Computed values

non-crystalline As2Se3, reaction As-As + HCl → As-Cl + H-As of one molecule with one As-As bond, at one 2.5 Å bond picked as typical, with the attacked As bonded to 2 Se and 1 As, and the leaving As to 2 Se and 1 As at angles of 89° and 101° to the bond by r2SCAN+rVV10 (remark: barely checked against measurements; a learned potential made the glass; probably about 0.2 eV too low, to judge by coupled cluster on molecules; the highest of 2 saddles) -> transition-state energy (relative to the free gas and the empty glass) 1.07 eV, activation barrier (from the molecule's lowest state beside the bond) 0.87 eV